Calculated properties

formula; case; method; remark; ΔEB(O 1s, initial state) with respect to the pristine-film O average [eV]; change in the atom's initial-state O 1s binding energy on introducing the defect [eV]
a-In–Ga–Zn–O with cation ratio In:Ga:Zn = 3:1:2; "O atom (bonded to 2 In and 1 Zn; 3.45 Å from the defect) at an O vacancy (charge +2; the missing O was bonded to 2 In, 1 Ga and 1 Zn; nearest metals In at 2.0 Å, Ga at 2.1 Å, In at 2.6 Å, Zn at 2.8 Å and Zn at 3.2 Å)"; r²SCAN; "not checked against measurements; a learned potential made the glass; includes a lasting rearrangement of the glass; without the cell's charged background, about 0.2 eV higher per unit of positive charge; with the core hole its sign may differ"; -0.58; -0.07
a-In–Ga–Zn–O with cation ratio In:Ga:Zn = 2:1:1; "O atom (bonded to 1 Ga and 3 Zn; 2.64 Å from the defect) at an O vacancy with one H 2.1 Å away (charge -1; as H on metal; the missing O was bonded to 2 Ga and 1 Zn; the metals nearest to the vacant site are Ga at 1.6 Å, Zn at 1.9 Å, Ga at 1.9 Å, Ga at 2.7 Å and Zn at 3.4 Å)"; r²SCAN; "not checked against measurements; a learned potential made the glass; it may ionize in a larger cell; metals trap two of the electrons, and in HSE06 such forms are almost never as stable as charge +1; without the cell's charged background, about 0.2 eV higher per unit of positive charge; with the core hole its sign may differ"; 0.26; -0.27
a-In–Ga–Zn–O with cation ratio In:Ga:Zn = 1:4:1; "O atom (bonded to 2 In and 1 Ga; 3.71 Å from the defect) at interstitial H (charge +1; as a hydroxyl; nearest metals Ga at 2.3 Å, Ga at 2.6 Å, In at 2.7 Å, Zn at 3.0 Å and Ga at 3.2 Å)"; r²SCAN; "not checked against measurements; a learned potential made the glass; without the cell's charged background, about 0.2 eV higher per unit of positive charge; with the core hole its sign may differ"; 0.25; 0.12
a-In–Ga–Zn–O with cation ratio In:Ga:Zn = 1:2:1; "O atom (bonded to 2 In and 1 Ga; 3.00 Å from the defect) at an O vacancy (charge +2; the missing O was bonded to 2 In and 1 Ga; nearest metals Ga at 2.4 Å, In at 2.4 Å, In at 2.4 Å, Zn at 3.0 Å and In at 3.6 Å)"; r²SCAN; "not checked against measurements; a learned potential made the glass; without the cell's charged background, about 0.2 eV higher per unit of positive charge; with the core hole its sign may differ"; 0.11; 0.41
indium zinc oxide (amorphous, 1 In per 1 Zn); "O atom (bonded to 4 In; 3.45 Å from the defect) at an O vacancy with one H 4.1 Å away (charge -1; as H on metal; the missing O was bonded to 2 In and 2 Zn; the metals nearest to the vacant site are Zn at 1.6 Å, In at 1.8 Å, In at 2.5 Å, In at 3.1 Å and Zn at 3.3 Å)"; r²SCAN; "not checked against measurements; a learned potential made the glass; metals trap two of the electrons, and in HSE06 such forms are almost never as stable as charge +1; without the cell's charged background, about 0.2 eV higher per unit of positive charge; with the core hole its sign may differ"; 0.10; -0.28
amorphous In-Ga-Zn oxide (In:Ga:Zn = 4:1:1); "O atom (bonded to 2 In and 2 Ga; 3.47 Å from the defect) at interstitial H (charge -1; as a hydroxyl; nearest metals In at 2.6 Å, In at 2.7 Å, In at 2.7 Å, In at 3.0 Å and In at 3.1 Å)"; r²SCAN; "not checked against measurements; a learned potential made the glass; it may ionize in a larger cell; metals trap two of the electrons, and in HSE06 such forms are almost never as stable as charge +1; without the cell's charged background, about 0.2 eV higher per unit of positive charge; with the core hole its sign may differ"; 0.15; 0.00
a-In–Ga–Zn–O with cation ratio In:Ga:Zn = 2:3:1; "O atom (bonded to 1 In, 1 Ga and 2 Zn; 2.70 Å from the defect) at an O vacancy (charge +2; the missing O was bonded to 2 In, 1 Ga and 1 Zn; nearest metals In at 2.0 Å, Zn at 2.0 Å, In at 2.4 Å, Ga at 2.6 Å and Ga at 3.6 Å)"; r²SCAN; "not checked against measurements; a learned potential made the glass; without the cell's charged background, about 0.2 eV higher per unit of positive charge; with the core hole its sign may differ"; 0.83; 0.13
amorphous In-Zn oxide (In:Zn = 2:1); "O atom (bonded to 2 In and 2 Zn; to 3 In and 1 Zn without the defect; 2.08 Å from the defect) at an O vacancy (charge +2; the missing O was bonded to 2 In and 1 Zn; nearest metals Zn at 1.5 Å, In at 2.1 Å, Zn at 2.7 Å, In at 2.9 Å and Zn at 3.1 Å)"; r²SCAN; "not checked against measurements; a learned potential made the glass; without the cell's charged background, about 0.2 eV higher per unit of positive charge; with the core hole its sign may differ"; -0.28; -0.12
amorphous In-Zn oxide (In:Zn = 5:1); "O atom (bonded to 3 In; to 4 In without the defect; 2.00 Å from the defect) at an O vacancy (charge 0; the missing O was bonded to 3 In; nearest metals In at 2.3 Å, In at 2.3 Å, In at 2.4 Å, In at 2.8 Å and In at 3.2 Å)"; r²SCAN; "not checked against measurements; a learned potential made the glass; with the core hole its sign may differ"; -0.03; -0.14
low-density amorphous structure of InGaZnO4 at 5.24 grams per cubic centimetre; "O atom (bonded to 2 Ga and 1 Zn; 3.55 Å from the defect) at an O vacancy with one H 2.5 Å away (charge -1; as H on metal; the missing O was bonded to 1 In and 2 Zn; the metals nearest to the vacant site are Zn at 1.2 Å, In at 1.9 Å, Zn at 2.8 Å, Ga at 3.1 Å and Ga at 3.4 Å)"; r²SCAN; "not checked against measurements; a learned potential made the glass; metals trap two of the electrons, and in HSE06 such forms are almost never as stable as charge +1; without the cell's charged background, about 0.2 eV higher per unit of positive charge; with the core hole its sign may differ"; 0.47; 0.51
a-In–Ga–Zn–O with cation ratio In:Ga:Zn = 2:1:2; "O atom (bonded to 1 In, 1 Ga and 2 Zn; 3.73 Å from the defect) (the lower in shift of 2 such) at an O vacancy (charge +2; the missing O was bonded to 2 In and 1 Zn; nearest metals In at 1.7 Å, In at 2.4 Å, Zn at 2.8 Å, Ga at 3.1 Å and Zn at 3.5 Å)"; r²SCAN; "not checked against measurements; a learned potential made the glass; without the cell's charged background, about 0.2 eV higher per unit of positive charge; with the core hole its sign may differ"; -0.15; -0.21
amorphous In-Ga-Zn oxide (In:Ga:Zn = 2:1:3); "O atom (bonded to 2 Ga and 1 Zn; to 1 In, 2 Ga and 1 Zn without the defect; 3.91 Å from the defect) at interstitial H (charge -1; as a hydroxyl; nearest metals Zn at 2.6 Å, Zn at 2.6 Å, In at 2.6 Å, In at 2.8 Å and In at 2.8 Å)"; r²SCAN; "not checked against measurements; a learned potential made the glass; it may ionize in a larger cell; metals trap two of the electrons, and in HSE06 such forms are almost never as stable as charge +1; includes a lasting rearrangement of the glass; without the cell's charged background, about 0.2 eV higher per unit of positive charge; with the core hole its sign may differ"; 0.11; -0.29
gallium zinc oxide (amorphous, 5 Ga per 1 Zn); "O atom (bonded to 2 Ga and 1 Zn; 2.80 Å from the defect) at an O vacancy (charge 0; the missing O was bonded to 3 Ga; nearest metals Ga at 1.5 Å, Ga at 1.6 Å, Ga at 2.2 Å, Ga at 3.1 Å and Zn at 3.5 Å)"; r²SCAN; "not checked against measurements; a learned potential made the glass; with the core hole its sign may differ"; -0.72; -0.21
a-In2O3; "O atom (neighbours In at 2.09 Å (which has 6 O), In at 2.09 Å (6 O), In at 2.11 Å (5 O); 3.87 Å from the defect) at an O vacancy holding one H (charge -1; as H on metal; the missing O was bonded to 3 In; nearest metals In at 1.7 Å, In at 1.9 Å, In at 2.2 Å, In at 3.3 Å and In at 3.7 Å)"; r²SCAN; "not checked against measurements; a learned potential made the glass; the structure isn't a minimum in HSE06; it may ionize in a larger cell; metals trap two of the electrons, and in HSE06 such forms are almost never as stable as charge +1; without the cell's charged background, about 0.2 eV higher per unit of positive charge; with the core hole its sign may differ"; -0.52; -0.48
gallium zinc oxide (amorphous, 2 Ga per 1 Zn); "O atom (of a hydroxyl; neighbours Ga at 1.90 Å (which has 4 O), Ga at 1.93 Å (4 O); H at 1.000 Å; 1.0 Å from the defect) at interstitial H (charge +1; as a hydroxyl; nearest metals Ga at 2.4 Å, Zn at 2.5 Å, Ga at 2.5 Å, Ga at 2.6 Å and Zn at 3.3 Å)"; r²SCAN; "not checked against measurements; a learned potential made the glass; without the cell's charged background, about 0.2 eV higher per unit of positive charge; with the core hole its sign may differ"; 1.38; 1.86
amorphous In-Ga-Zn oxide (In:Ga:Zn = 3:2:1); "O atom (bonded to 2 In and 1 Ga; 2.75 Å from the defect) at an O vacancy holding two H (charge 0; as two H on metals; the missing O was bonded to 3 In and 1 Ga; nearest metals In at 2.1 Å, Ga at 2.2 Å, In at 2.4 Å, In at 2.4 Å and Ga at 3.7 Å)"; r²SCAN; "not checked against measurements; a learned potential made the glass; with the core hole its sign may differ"; -0.94; -0.31
gallium zinc oxide (amorphous, 1 Ga per 1 Zn); "O atom (neighbours Ga at 1.88 Å (which has 4 O), Zn at 1.95 Å (4 O), Zn at 2.08 Å (4 O), Zn at 2.14 Å (4 O); 2.4 Å from the defect) at interstitial H (charge -1; as H on metal; nearest metals Zn at 1.6 Å, Zn at 1.8 Å, Ga at 3.1 Å, Ga at 3.1 Å and Zn at 3.3 Å)"; r²SCAN; "not checked against measurements; a learned potential made the glass; usually not the lowest form at this charge; without the cell's charged background, about 0.2 eV higher per unit of positive charge; with the core hole its sign may differ"; -0.36; -0.75
indium zinc oxide (amorphous, 1 In per 2 Zn); "O atom (bonded to 3 In and 1 Zn; to 3 In and 2 Zn without the defect; 3.20 Å from the defect) at an O vacancy (charge 0; the missing O was bonded to 3 In and 2 Zn; nearest metals Zn at 1.6 Å, In at 1.9 Å, In at 2.4 Å, Zn at 2.4 Å and In at 2.7 Å)"; r²SCAN; "not checked against measurements; a learned potential made the glass; includes a lasting rearrangement of the glass; with the core hole its sign may differ"; -0.20; -0.14
a-In–Ga–Zn–O with cation ratio In:Ga:Zn = 5:1:3; "O atom (bonded to 2 In and 2 Zn; 3.15 Å from the defect) at an O vacancy holding one H (charge -1; as H on metal; the missing O was bonded to 3 In and 1 Zn; nearest metals In at 2.0 Å, In at 2.0 Å, Zn at 2.3 Å, In at 2.5 Å and In at 3.7 Å)"; r²SCAN; "not checked against measurements; a learned potential made the glass; it may ionize in a larger cell; metals trap two of the electrons, and in HSE06 such forms are almost never as stable as charge +1; without the cell's charged background, about 0.2 eV higher per unit of positive charge; with the core hole its sign may differ"; -0.04; -0.10
gallium zinc oxide (amorphous, 1 Ga per 5 Zn); "O atom (bonded to 1 Ga and 2 Zn; to 1 Ga and 3 Zn without the defect; 2.78 Å from the defect) at interstitial H (charge -1; as H on metal; nearest metals Zn at 1.6 Å, Ga at 1.7 Å, Ga at 3.1 Å, Zn at 3.2 Å and Zn at 3.4 Å)"; r²SCAN; "not checked against measurements; a learned potential made the glass; usually not the lowest form at this charge; without the cell's charged background, about 0.2 eV higher per unit of positive charge; with the core hole its sign may differ"; -0.32; -0.54
amorphous In-Ga oxide (In:Ga = 1:5); "O atom (bonded to 3 Ga; 2.42 Å from the defect) at an O vacancy holding one H (charge +1; as H on metal; the missing O was bonded to 4 Ga; nearest metals Ga at 1.9 Å, Ga at 2.1 Å, Ga at 2.5 Å, Ga at 2.7 Å and Ga at 3.0 Å)"; r²SCAN; "not checked against measurements; a learned potential made the glass; the structure isn't a minimum in HSE06; includes a lasting rearrangement of the glass; without the cell's charged background, about 0.2 eV higher per unit of positive charge; with the core hole its sign may differ"; -0.10; -0.01
indium gallium oxide (amorphous, 1 In per 2 Ga); "O atom (bonded to 1 In and 2 Ga; 2.69 Å from the defect) at interstitial H (charge -1; as H on metal; nearest metals Ga at 1.5 Å, Ga at 1.9 Å, Ga at 2.8 Å, In at 3.0 Å and Ga at 3.1 Å)"; r²SCAN; "not checked against measurements; a learned potential made the glass; usually not the lowest form at this charge; without the cell's charged background, about 0.2 eV higher per unit of positive charge; with the core hole its sign may differ"; -0.26; -0.06
indium gallium oxide (amorphous, 1 In per 1 Ga); "O atom (bonded to 3 In and 1 Ga; 3.52 Å from the defect) at interstitial H (charge -1; as H on metal; nearest metals Ga at 1.5 Å, In at 2.0 Å, In at 2.8 Å, Ga at 3.1 Å and In at 3.5 Å)"; r²SCAN; "not checked against measurements; a learned potential made the glass; usually not the lowest form at this charge; without the cell's charged background, about 0.2 eV higher per unit of positive charge; with the core hole its sign may differ"; -0.50; 0.04
indium gallium oxide (amorphous, 2 In per 1 Ga); "O atom (bonded to 3 In; 3.43 Å from the defect) at an O vacancy with one H 4.1 Å away (charge -1; as H on metal; the missing O was bonded to 1 In and 2 Ga; the metals nearest to the vacant site are In at 1.6 Å, In at 1.6 Å, In at 2.9 Å, In at 3.2 Å and Ga at 3.5 Å)"; r²SCAN; "not checked against measurements; a learned potential made the glass; metals trap two of the electrons, and in HSE06 such forms are almost never as stable as charge +1; without the cell's charged background, about 0.2 eV higher per unit of positive charge; with the core hole its sign may differ"; -0.63; -0.05